[PBEsol] orthorhombic Al3AsNP (Imm2, #44): electron effective mass = 0.15 mₑ